{"formula": "CuMnO2", "sg": "C2/m", "xc": "r2SCAN+rVV10", "surface energy of the most stable facet and termination [J m⁻²]": 0.59}